formula	system	method	remark	result
Al(CH3)2Cl* → Al(CH3)Cl* + CH3* over Al3Sc(111) terminated by Al and Sc, N(CH3)2 precoverage 4.3 nm⁻²	1.16 nm² of surface per periodic cell	harmonic transition-state theory on r2SCAN+rVV10//rev-vdW-DF2	the same calculation in rev-vdW-DF2 missed its lab check on clean surfaces' barriers; the saddle has no imaginary mode on a rigid slab; the layer rearranges into a higher form than its reference, and a lower one may exist; may be too fast, as any rise to the separated fragments isn't counted	common logarithm of the reaction probability per surface collision from the gas phase at 300 °C, layer blocking not included -14.0
conversion of adsorbed CH3OH to adsorbed CH3O plus adsorbed hydrogen on Ru(10-15) covered beforehand by 0.6 p-cymene per nm²	1.69 nm² cell, cymene: p-cymene	harmonic transition-state theory on rev-vdW-DF2	this method missed its lab check on clean surfaces' barriers; the search may have missed a lower arrangement of the layer; any barrier to entering the layer is left out	common logarithm of the reaction probability per surface collision from the gas phase at 300 °C, layer blocking not included 0.0
the reaction CH3CH2I* → CH3CHI* + H* on Ir(111) precovered with 7.8 CO per nm²	1.03 nm² cell	harmonic transition-state theory on r2SCAN+rVV10//rev-vdW-DF2	the same calculation in rev-vdW-DF2 missed its lab check on clean surfaces' barriers; the barrier may be too high, as the path starts above the reactants' lowest state; the layer rearranges into a higher form than its reference, and a lower one may exist	common logarithm of the reaction probability per surface collision from the gas phase at 300 °C, layer blocking not included -7.3
SiH2I2* → SiHI2* + H* on the Si-terminated Mo3Si(110) surface with 3.7 N(CH3)2/nm² preadsorbed	1.35 nm² of surface per periodic cell	harmonic transition-state theory on r2SCAN+rVV10//rev-vdW-DF2	the same calculation in rev-vdW-DF2 missed its lab check on clean surfaces' barriers; the layer rearranges into a higher form than its reference, and a lower one may exist; the search may have missed a lower arrangement of the layer; any barrier to entering the layer is left out	common logarithm of the reaction probability per surface collision from the gas phase at 300 °C, layer blocking not included 0.0
AlH(CH3)2* → Al(CH3)2* + H* on I-precovered, Al-terminated Al3Ti(110) (6.4 I/nm²)	1.4 nm² of surface per periodic cell	harmonic transition-state theory on optB88-vdW//rev-vdW-DF2	the same calculation in rev-vdW-DF2 missed its lab check on clean surfaces' barriers; the layer has a lower arrangement that the search missed; the barrier may be far too high, as the path may not begin at the reactant's lowest pose; counts from the reactant's rearranged layer; the top may be too high, as its layer is in a higher form than the reactant's; any barrier to entering the layer is left out	common logarithm of the reaction probability per surface collision from the gas phase at 300 °C, layer blocking not included -0.7
the reaction AlH3(N(CH3)3)* → AlH3* + N(CH3)3* on Al-terminated RuAl(100) precovered with 13.0 F per nm²	1.07 nm² cell	harmonic transition-state theory on rev-vdW-DF2	this method missed its lab check on clean surfaces' barriers; the surface itself rearranges; the layer rearranges into a higher form than its reference, and a lower one may exist; only an estimate, as no saddle converged; may be too fast, as any rise to the separated fragments isn't counted	common logarithm of the reaction probability per surface collision from the gas phase at 300 °C, layer blocking not included -0.3
SiHCl3* → SiCl3* + H* on I-precovered, Si-terminated tetragonal MoSi2(112) (5.6 I/nm²)	1.24 nm² of surface per periodic cell	harmonic transition-state theory on r2SCAN+rVV10//rev-vdW-DF2	the same calculation in rev-vdW-DF2 missed its lab check on clean surfaces' barriers; the barrier may be too high, as the path starts above the reactants' lowest state; the surface itself rearranges; the layer rearranges into a higher form than its reference, and a lower one may exist; the search may have missed a lower arrangement of the layer; may be too fast, as any rise to the separated fragments isn't counted	common logarithm of the reaction probability per surface collision from the gas phase at 300 °C, layer blocking not included -19.9
the reaction CH4* → CH3* + H* on Si-terminated MnP-type RhSi(011) (axes b < a < c) precovered with 8.8 CH3 per nm²	1.58 nm² cell	harmonic transition-state theory on RPBE//rev-vdW-DF2	the layer has a lower arrangement that the search missed; the barrier may be too high, as the path starts above the reactants' lowest state; counts from the reactant's rearranged layer; the top may be too high, as its layer is in a higher form than the reactant's; the search may have missed a lower arrangement of the layer; the barrier may be too low, as DFT didn't follow the whole path	common logarithm of the reaction probability per surface collision from the gas phase at 300 °C, layer blocking not included -26.6
dissociation of adsorbed AlI3 into adsorbed AlI2 and I on Al/Rh-terminated RhAl(110) with 5.9 preadsorbed Cl atoms per nm²	1.01 nm² of surface per periodic cell	harmonic transition-state theory on r2SCAN+rVV10//rev-vdW-DF2	the same calculation in rev-vdW-DF2 missed its lab check on clean surfaces' barriers; the saddle has no imaginary mode on a rigid slab; may be too fast, as any rise to the separated fragments isn't counted	common logarithm of the reaction probability per surface collision from the gas phase at 300 °C, layer blocking not included 0.0
reaction Cu(hfac)(vtms)* → Cu(hfac)* + vtms* on Al-terminated θ-CuAl2(001) precovered with 21.9 Cu per nm²	1.83 nm² cell, hfac: hexafluoroacetylacetonate, vtms: vinyltrimethylsilane, SiC5H12	harmonic transition-state theory on r2SCAN+rVV10//rev-vdW-DF2	the same calculation in rev-vdW-DF2 missed its lab check on clean surfaces' barriers; the surface itself rearranges; counts from the reactant's rearranged layer; the layer is metastable; may be too fast, as any rise to the separated fragments isn't counted	log10 of the reactive sticking coefficient at 300 °C 0.0
splitting of surface-bound CH3CH2I into surface-bound C2H5 and I on the rhodium (111) surface already carrying 1.9 cyclopentadienyl ligands per square nanometer	1.57 nm² of surface per periodic cell	harmonic transition-state theory on rev-vdW-DF2	this method missed its lab check on clean surfaces' barriers; any barrier to entering the layer is left out	common logarithm of the reaction probability per surface collision from the gas phase at 300 °C, layer blocking not included 0.0
Al(C2H5)3* → Al(C2H5)2* + C2H5* step on a mixed Al/Ni-terminated NiAl(110) slab carrying 1.2 co-adsorbed acac per nm²	1.64 nm² cell, acac: acetylacetonate	harmonic transition-state theory on RPBE//rev-vdW-DF2	may be too fast, as any rise to the separated fragments isn't counted	common logarithm of the reaction probability per surface collision from the gas phase at 300 °C, layer blocking not included -13.7
WO2Cl2* → WO2Cl* + Cl* on O-precovered, Si-terminated tetragonal WSi2(112) (12.9 O/nm²)	1.24 nm² of surface per periodic cell	harmonic transition-state theory on rev-vdW-DF2	this method missed its lab check on clean surfaces' barriers; the surface itself rearranges; may include a further rebuilding of the surface; any barrier to entering the layer is left out	common logarithm of the reaction probability per surface collision from the gas phase at 300 °C, layer blocking not included -6.0
reaction AlI3* → AlI2* + I* on Al-terminated γ-TiAl(110) precovered with 8.8 Cl per nm²	1.37 nm² of surface per periodic cell	harmonic transition-state theory on r2SCAN+rVV10//rev-vdW-DF2	the same calculation in rev-vdW-DF2 missed its lab check on clean surfaces' barriers; the layer has a lower arrangement that the search missed; the surface itself rearranges; the layer rearranges into a higher form than its reference, and a lower one may exist; the search may have missed a lower arrangement of the layer; may include a further rebuilding of the surface; the layer is metastable; any barrier to entering the layer is left out; the slab's lower magnetic state isn't used; may be too fast, as any rise to the separated fragments isn't counted	common logarithm of the reaction probability per surface collision from the gas phase at 300 °C, layer blocking not included 0.0
the reaction CH3CH(CH3)OH* → CH3CH(CH2)OH* + H* on Mo(110) precovered with 5.3 Br per nm²	1.12 nm² cell	harmonic transition-state theory on r2SCAN+rVV10//rev-vdW-DF2	the same calculation in rev-vdW-DF2 missed its lab check on clean surfaces' barriers; any barrier to entering the layer is left out; may be too fast, as any rise to the separated fragments isn't counted	common logarithm of the reaction probability per surface collision from the gas phase at 300 °C, layer blocking not included -4.2
SiH3Cl(ads) → SiH3(ads) + Cl(ads) on Me-amd-precovered (1.9 nm⁻²) Ni/Si-terminated NiSi(111)	1.54 nm² cell, Me-amd: N,N'-dimethylacetamidinate	harmonic transition-state theory on optB88-vdW//rev-vdW-DF2	the same calculation in rev-vdW-DF2 missed its lab check on clean surfaces' barriers; the saddle has no imaginary mode on a rigid slab; the layer rearranges into a higher form than its reference, and a lower one may exist; the search may have missed a lower arrangement of the layer; a lower path, on which other bonds change too, may exist; the barrier may be too low, as DFT didn't follow the whole path; getting through the layer probably has a higher barrier	common logarithm of the reaction probability per surface collision from the gas phase at 300 °C, layer blocking not included -3.8